Q: What does dielectric-dependent r2SCAN hybrid on r2SCAN geometries give for O on C's site at the C core of the basal 90° Shockley partial in SiC (silicon carbide) in P63mc (4H polytype, Burgers vector 1/3⟨1-100⟩, line along ⟨11-20⟩, glide plane (0001), core structure: glide set, with the single-period reconstruction, one defect per 12.3 Å of line) (remark: the same calculation in r2SCAN missed its lab check in Si; the clean core has a lower form, which was corrected for)?
A: The segregation energy from the bulk (charge state +2) to the dislocation core (charge state 0), Fermi level at mid-gap, sign chosen so that positive means attraction is 3.33 eV.

Task: estimate the HSE06 on r2SCAN geometries result for Mn on Si's site at the Lomer edge dislocation in Si (silicon) in Fd-3m (Burgers vector 1/2⟨110⟩, line along ⟨110⟩, glide plane (001), core structure: 5/7 ring, one defect per 15.4 Å of line) (remark: the same calculation in r2SCAN missed its lab check; may be much too strong, as the cell's other dislocations add to the shear; the crystal between the cell's cores is strongly sheared).
Answer: segregation energy from the bulk (charge state 0) to the dislocation core (charge state -1), Fermi level at mid-gap, sign chosen so that positive means attraction 1.62 eV, defect–dislocation interaction energy at defect charge q = 0, with attraction counted as positive 1.18 eV and defect–dislocation interaction energy at defect charge q = -1, with attraction counted as positive 1.66 eV

Q: What does r2SCAN meta-GGA give for O on P's site at the In core of the Lomer edge dislocation in InP (indium(III) phosphide) in F-43m (Burgers vector 1/2⟨110⟩, line along ⟨110⟩, glide plane (001), core structure: 5/7 ring, one defect per 16.7 Å of line) (remark: this method missed its lab check in Si; includes the potential of a charged line, which depends on the cell; the crystal between the cell's cores is strongly sheared)?
A: The dislocation binding energy for a Fermi level 0.37 eV above the valence band maximum, positive if attractive is 1.62 eV and the dislocation binding energy for a Fermi level 0.61 eV above the valence band maximum, positive if attractive is 1.62 eV.

Task: estimate the HSE06 on r2SCAN geometries result for interstitial O at the Ga core of the 30° Shockley partial in GaAs in F-43m (Burgers vector 1/6⟨112⟩, line along ⟨110⟩, glide plane (111), core structure: glide set, with its core atoms paired along the line, one defect per 16.0 Å of line) (remark: the same calculation in r2SCAN missed its lab check in Si).
Answer: dislocation binding energy for a Fermi level 0.42 eV above the valence band maximum, positive if attractive 1.40 eV and dislocation binding energy for a Fermi level 1.27 eV above the valence band maximum, positive if attractive 1.37 eV

Q: What does r2SCAN meta-GGA give for Ni on Ga's site at the Ga core of the 30° Shockley partial in GaP (gallium(III) phosphide) in F-43m (Burgers vector 1/6⟨112⟩, line along ⟨110⟩, glide plane (111), core structure: glide set, with its core atoms paired along the line, one defect per 15.4 Å of line) (remark: this method missed its lab check in Si)?
A: The segregation energy from the bulk (charge state -1) to the dislocation core (charge state 0), Fermi level at mid-gap, sign chosen so that positive means attraction is 0.40 eV, the defect–dislocation interaction energy at defect charge q = 0, with attraction counted as positive is 0.85 eV and the defect–dislocation interaction energy at defect charge q = -1, with attraction counted as positive is 0.00 eV.

Q: What does r2SCAN meta-GGA give for V on Al's site at the threading edge (a-type) dislocation in AlN (aluminum nitride) in P63mc (Burgers vector 1/3⟨11-20⟩, line along [0001], glide plane (1-100), core structure: 4 ring, one defect per 10.0 Å of line) (remark: this method missed its lab check in Si; the clean core has a lower form, which was corrected for)?
A: The defect–dislocation interaction energy at defect charge q = 0, with attraction counted as positive is 1.44 eV, the defect–dislocation interaction energy at defect charge q = +2, with attraction counted as positive is 1.18 eV, the defect–dislocation interaction energy at defect charge q = +1, with attraction counted as positive is 1.14 eV and the defect–dislocation interaction energy at defect charge q = -1, with attraction counted as positive is 2.70 eV.

Task: estimate the RPBE on PBEsol geometries result for Zr on Al's site at the 1/2⟨110⟩ 60° dislocation in Al (aluminum) in Fm-3m (Burgers vector 1/2⟨110⟩, line along ⟨110⟩, glide plane (111), one defect per 8.5 Å of line) (remark: the same calculation in r2SCAN missed its lab check).
Answer: defect–dislocation binding energy, positive for attraction 0.21 eV

Q: What does r2SCAN meta-GGA give for O on N's site at the perfect basal screw dislocation in GaN (gallium(III) nitride) in P63mc (Burgers vector 1/3⟨11-20⟩, line along ⟨11-20⟩, core structure: shuffle set, in the middle of a six-membered ring, one defect per 12.7 Å of line) (remark: this method missed its lab check in Si)?
A: The defect–dislocation interaction energy at defect charge q = +1, with attraction counted as positive is 0.63 eV.